r²SCAN gives Ca2PbTe3 in P-3m1 a lowest optical phonon at the zone centre (negative if imaginary) of 47.16 cm⁻¹, a mean lattice thermal conductivity at 300 K of 1.702 W/(m K), a lattice thermal conductivity across the c axis at 300 K of 1.762 W/(m K), a lattice thermal conductivity along the c axis at 300 K of 1.582 W/(m K) and a mean lattice thermal conductivity at 300 K with a single isotope of each element of 1.720 W/(m K).
MACE-MPA-0 (machine-learned potential) gives In2PAs in P3m1, No. 156 a lowest optical phonon at the zone centre (negative if imaginary) of 39.62 cm⁻¹.
PBEsol gives white tin (tin) (+0.5% uniaxial strain along [001]) a lowest optical phonon at the zone centre (negative if imaginary) of 43.20 cm⁻¹.
LDA predicts that BaAuIn in P-6m2 has a lowest optical phonon at the zone centre (negative if imaginary) of 66.81 cm⁻¹.
r²SCAN gives ε-indium sulfide (-2% biaxial strain in the (11-20) plane) a lowest optical phonon at the zone centre (negative if imaginary) of 65.35 cm⁻¹.
rVV10 gives GeSbS3 in R-3, No. 148 (on the lattice of GeSbSe3) a lowest optical phonon at the zone centre (negative if imaginary) of 44.69 cm⁻¹.
HISS gives L12 MnNi3 (+1% uniaxial strain along [001]) (remark: doubtful: the run may have ended in a false, metastable or unconverged electronic or spin state) a lowest optical phonon at the zone centre (negative if imaginary) of 211.7 cm⁻¹.
Stillinger-Weber (force field) predicts that HgZn3STe3 in P3m1, No. 156 (+2.4% biaxial strain in the (10-10) plane) has a lowest optical phonon at the zone centre (negative if imaginary) of 35.97 cm⁻¹.
PET-MAD-S 1.6+D3(BJ) (machine-learned potential) gives S (sulfur) in C2/m, No. 12 a lowest optical phonon at the zone centre (negative if imaginary) of -157.5 cm⁻¹.
r²SCAN gives Cd3Hg3Se2Te4 in Cm, No. 8 (-1.2% uniaxial strain along [010]) a lowest optical phonon at the zone centre (negative if imaginary) of 17.59 cm⁻¹.
r²SCAN gives Ge5SiN8 in F-43m, No. 216 (+0.75% biaxial strain in the (111) plane) a lowest optical phonon at the zone centre (negative if imaginary) of 147.6 cm⁻¹, a mean lattice thermal conductivity at 300 K of 41.21 W/(m K), a lattice thermal conductivity across the c axis at 300 K of 40.65 W/(m K), a lattice thermal conductivity along the c axis at 300 K of 42.32 W/(m K) and a mean lattice thermal conductivity at 300 K with a single isotope of each element of 43.34 W/(m K).
HISS predicts that cubic magnesium germanide has a lowest optical phonon at the zone centre (negative if imaginary) of 220.7 cm⁻¹.
HSE06 predicts that Zr3Sc2Zn in P4/mmm has a lowest optical phonon at the zone centre (negative if imaginary) of 76.70 cm⁻¹.
PBEsol gives CaBi2TiO6 in R3, No. 146 (at 6 GPa) a lowest optical phonon at the zone centre (negative if imaginary) of 97.00 cm⁻¹, a mean electronic relative permittivity of 6.601, a long-wavelength refractive index (mean over directions) of 2.569 and a birefringence (extraordinary less ordinary index) of -0.148.
PET-OMAD-S (machine-learned potential) gives Cu3Ga3SiSe8 in P-4, No. 81 a lowest optical phonon at the zone centre (negative if imaginary) of 57.09 cm⁻¹.
MACE-MPA-0 (machine-learned potential) gives Zr6AlN in R-3, No. 148 a lowest optical phonon at the zone centre (negative if imaginary) of 64.18 cm⁻¹.
MACE-MPA-0 (machine-learned potential) predicts that BaCu3O4 in Cmmm has a lowest optical phonon at the zone centre (negative if imaginary) of 100.1 cm⁻¹.
PBEsol predicts that Cd3ZnSeTe3 in Pmm2, No. 25 has a lowest optical phonon at the zone centre (negative if imaginary) of 34.92 cm⁻¹.
PBEsol gives CuAgCoBr4 in I-4, No. 82 (-1.5% uniaxial strain along [110]) a lowest optical phonon at the zone centre (negative if imaginary) of 35.06 cm⁻¹.
HSE06 gives Ti3W2 in R-3m, No. 166 a lowest optical phonon at the zone centre (negative if imaginary) of 117.3 cm⁻¹.
PBEsol predicts that Nb5Ir in Cmmm, No. 65 has a lowest optical phonon at the zone centre (negative if imaginary) of 130.6 cm⁻¹.
PBEsol predicts that MnFe5 in F-43m (at 5 GPa) has a lowest optical phonon at the zone centre (negative if imaginary) of 159.7 cm⁻¹.
SG4 gives BaSrTe2 in R-3m a lowest optical phonon at the zone centre (negative if imaginary) of 81.37 cm⁻¹, a mean electronic relative permittivity of 6.399, a long-wavelength refractive index (mean over directions) of 2.530 and a birefringence (extraordinary less ordinary index) of 0.007.
PET-MAD-S 1.6 (machine-learned potential) predicts that HfTiAg2 in P4mm, No. 99 has a lowest optical phonon at the zone centre (negative if imaginary) of 115.7 cm⁻¹.